DFT results

## tetragonal RbCdCl₂Br (P4/mmm), +2% [001] uniaxial strain
PBEsol results
cell volume per atom: 29.4 Å³ per atom

## rhombohedral AlB₄NP₄ (R3m), pressurized to 5 GPa
GFN1-xTB (tight binding) results
cell volume per atom: 12.1 Å³ per atom